Cu(111) [Fm-3m] covered by C(0001) [P6_3/mmc] by r2SCAN+rVV10 => work of separation 0.455 J/m², shortest distance across 2.89 Å, contact potential -0.402 eV